Computed values

Task: estimate the optB88-vdW//rev-vdW-DF2 result for the reaction Mo((CH3)3CN)2(CH3NCH2)(N(CH3)2)* → Mo((CH3)3CN)2(N(CH3)2)* + CH3NCH2* on Mo/Si-terminated tetragonal MoSi2(110) (remark: this method puts whole depositions too far uphill).
Answer: ΔE_rxn (species adsorbed separately) -1.41 eV

Q: What does RPBE//r2SCAN+rVV10 give for the etch step (*Ge)2SiCl2 → the surface without it + SiCl2(g) (SiCl2 leaving; once the site has reacted with 1 HCl) on Si0.5Ge0.5(100)-(2×1), with one Cl on each dimer atom (at the Si that starts bonded to Cl at 2.05, Cl at 2.07, Ge at 2.40 and Ge at 2.41 Å, whose 2.41 Å bond breaks, whose 2.40 Å bond breaks, 1.22 nm² cell) (remark: r2SCAN+rVV10 missed its lab check on desorption; includes the strain of a crowded layer; one random arrangement of the alloy)?
A: The reaction energy to separated products is 0.68 eV and the E_des of the gaseous product is -0.26 eV.

Task: estimate the HSE06-D3(BJ)//r2SCAN+rVV10 result for the ligand transfer O* + BF3 → O-BF2* + F*, which hands F to a top Zr atom (originally bonded to 6 O) on bare monoclinic ZrO2(-111) (1.33 nm² cell) (remark: not checked against measurements; the ligand ends on another atom).
Answer: product energy with respect to the separated reactants -2.09 eV and reaction energy from the separated reactants to the product, at the best site found -2.17 eV

Task: estimate the rev-vdW-DF2//r2SCAN+rVV10 result for the etch step *TaCl2 + *Cl → TaCl3(g) (the Ta is an adatom, and takes Cl from the terrace) on Ta(110) with 3.3×10¹⁴ Cl/cm² on its terrace (1.23 nm² slab cell) (remark: not checked against measurements).
Answer: reaction energy to the most stable adsorbed product state found 0.30 eV